Computed values

Compound  Space group  Case  measured  Theory  Result
face-centered cubic Cd  -  -  Cd (phase not stated): band gap 0 eV (metallic, no gap)  PW91  calculated band gap 0.00 eV
TiS (11-20) surface  P-6m2, No. 187  8.1 Å thin film  -  DFT-LDA  work function Φ 3.94 eV
TiAsTe (100) surface  Immm, No. 71  7.1 Å thin film  -  DFT-LDA  work function Φ 4.79 eV
layered hexagonal AlN  P63/mmc  (0001) surface, 6.3 Å film  AlN (phase not stated): electron affinity 1.9 eV (clean surface, approximate)  HSE06@PBE  CBM depth below vacuum 1.91 eV